Simulation summary

Task: estimate the AM05 result for MgNbCo2 (P4/mmm).
Answer: computed band gap 0.00 eV

Task: estimate the rVV10 result for TiSb2O6F2 (P-3).
Answer: m$_{e}$* 0.54 m0